First-principles data

DFT-r2SCAN run on HfSnS2Se2 (C2), Cl substituting for S (3-fold site), 1 in 8 finished: a-axis length = 13.12 Å, b-axis lattice constant = 7.608 Å, lattice constant c = 7.448 Å, average nearest-neighbor distance at the 3-coordinate dopant site = 2.781 Å, relative change in volume per atom = 1.532 %
DFT-r2SCAN run on Pd3CuGa2 (No. 123) finished: a-axis length = 3.136 Å, lattice constant c = 8.552 Å, ρ_calc = 10.31 g cm⁻³, average distance from each atom to its closest neighbor = 2.611 Å, minimum nearest-neighbour distance = 2.585 Å
DFT-r2SCAN run on ordered Ga0.625Al0.375Sb (No. 8), point defect Sn_Sb (site 2 of 8), 1/24 substitution finished: a-axis length = 7.532 Å, b-axis lattice constant = 4.349 Å, lattice constant c = 28.50 Å, average nearest-neighbor distance at the 4-coordinate dopant site = 2.622 Å, relative change in volume per atom = -0.019 %
DFT-r2SCAN run on scrutinyite-type tin dioxide, point defect Br_O, 1/16 substitution finished: a-axis length = 4.851 Å, b-axis lattice constant = 5.931 Å, lattice constant c = 5.370 Å, average nearest-neighbor distance at the 3-coordinate dopant site = 2.517 Å, relative change in volume per atom = 8.434 %
DFT-PBEsol run on BaAg7Zn5 (No. 8) finished: a-axis length = 10.72 Å, b-axis lattice constant = 9.384 Å, lattice constant c = 5.170 Å
DFT-HSE06 run on calcium titanate-type magnesium aluminate, point defect Sn_Mg, 1/6 substitution finished: a-axis length = 2.818 Å, b-axis lattice constant = 9.255 Å, lattice constant c = 9.497 Å, average nearest-neighbor distance at the 6-coordinate dopant site = 2.337 Å, relative change in volume per atom = 4.239 %
r²SCAN+rVV10 run on W2Mo2STe7 (P1) finished: a-axis length = 3.489 Å, b-axis lattice constant = 6.042 Å, lattice constant c = 14.54 Å
DFT-PBEsol run on RuCo4Al5 (Cmmm) finished: a-axis length = 4.029 Å, b-axis lattice constant = 20.12 Å, lattice constant c = 2.885 Å, ρ_calc = 6.698 g cm⁻³, average distance from each atom to its closest neighbor = 2.447 Å, avg. distance from Al to its 8 NNs = 2.477 Å
DFT-r2SCAN run on MgZn2S2Se (P3m1) finished: a-axis length = 3.931 Å, lattice constant c = 19.41 Å
DFT-r2SCAN run on In4Ga2AlAs7 (No. 8) finished: a-axis length = 7.252 Å, b-axis lattice constant = 4.187 Å, lattice constant c = 24.12 Å
DFT-r2SCAN run on Zr3Ag (Pm-3n) finished: a-axis length = 5.547 Å
DFT-r2SCAN run on NaCl-type indium phosphide, point defect As_P, 1/27 substitution finished: a-axis length = 5.503 Å, average nearest-neighbor distance at the 6-coordinate dopant site = 2.808 Å, relative change in volume per atom = 0.386 %